Calculated properties

Crystal; Space group; Functional; Result
Ca2FePdO4; I4/mmm; r²SCAN; net magnetization 0.00 μ_B/atom
NaCrSe; P4/nmm; r²SCAN; volume 20.4 Å³ per atom